First-principles data

- monoclinic Pb3Zr2TiO9 [Cm]: DFT (r2SCAN) dimensionless Fröhlich coupling strength for electrons 3.02, polaron binding energy E_pol (electron) 190 meV, Fröhlich electron-phonon coupling parameter for holes 2.21, hole polaron stabilization energy 137 meV, effective mass of the hole polaron 1.2 m_0, mean longitudinal optical phonon energy 60 meV